{"formula": "P₂Sr₂Zn", "sg": "Cmc2₁", "case": "at 300 K", "xc": "r2SCAN+rVV10", "κ_L along a in a single 100 nm grain [W m⁻¹ K⁻¹]": 1.6, "phonon thermal conductivity in the b direction inside one 100 nm grain [W m⁻¹ K⁻¹]": 0.55, "grain-interior phonon thermal conductivity parallel to c at 100 nm grain size [W m⁻¹ K⁻¹]": 1.2}
{"formula": "NaO₆Sr₃Ta", "sg": "R3̄c", "xc": "r²SCAN", "formation energy relative to the convex hull [meV/atom]": 0.0, "atomisation energy per atom [eV atom⁻¹]": 5.91, "crystallographic density D_x [g/cc]": 5.83, "SOC-corrected formation energy [eV atom⁻¹]": -3.047}